Compound & Theory & Remark & Barrier to pass through the sheet from the upper-side physisorption well [eV] \\
\hline
one Ar atom on free-standing 1H-MoSe$_2$ monolayer containing one O_Se substitution in the upper Se sublayer & rev-vdW-DF2 on r2SCAN+rVV10 geometries & r2SCAN+rVV10 missed its lab check on the few such cases measured; bonds of the sheet break open; new bonds form within the sheet; assumes that the spin changes freely; partly strain, at r2SCAN+rVV10's lattice constant & 8.49 \\